DFT results

trigonal TiMo2Se2S4 (P3m1); r²SCAN+rVV10; ε_1 at 633 nm 13; imaginary relative permittivity (2nk) at 633 nm 4.3
TlPO3 (P-421c); r²SCAN; incompressibility 26 GPa
cubic Sc2RhPd (Fm-3m); r²SCAN; imaginary dielectric function ε_2 (interband only) at 0.5 eV 77; imaginary dielectric function ε_2 (interband only) at 0.75 eV 41; imaginary dielectric function ε_2 (interband only) at 1 eV 15; imaginary dielectric function ε_2 (interband only) at 1.25 eV 9.1; imaginary dielectric function ε_2 (interband only) at 1.5 eV 8.6; imaginary dielectric function ε_2 (interband only) at 2 eV 8.7
tetragonal Au2GaAlSe4 (I-4); r²SCAN+rVV10; volume 24.0 Å³ per atom
MgHfB4 (Immm); r²SCAN; number of electrons in occupied 5d states per Hf atom 3.0; centroid of the occupied Hf 5d PDOS (E_F = 0) -3.80 eV; number of electrons in occupied 2p states per B atom 2.7; centroid of the occupied B 2p PDOS (E_F = 0) -4.34 eV
Ba2RhIrGa6 (C2/m); r²SCAN; Ba 5d partial density of states at the Fermi level per eV per Ba atom 0.16; Rh 4d partial density of states at the Fermi level per eV per Rh atom 0.35; Ir 5d partial density of states at the Fermi level per eV per Ir atom 0.41; Ga 4s partial density of states at the Fermi level per eV per Ga atom 0.028; Ga 4p partial density of states at the Fermi level per eV per Ga atom 0.23
orthorhombic Sr2YMn2GaO7 (Ima2); r²SCAN+U; EFG V_zz (Sr) 5.42 ×10²¹ V/m²; EFG asymmetry parameter η at the Sr site 0.92; magnitude of the Sr quadrupole coupling constant 40.0 MHz; highest Sr NQR frequency 6.18 MHz; EFG V_zz (Y) -7.66 ×10²¹ V/m²; EFG asymmetry parameter η at the Y site 0.18
monoclinic CsAuS3 (C2/c); r²SCAN+rVV10; hole effective mass at 2° from the normal to the bc plane 1.4 m0; hole band mass in a direction inclined at 2° to [001] 2.8 m0; hole effective mass along b 4.2 m0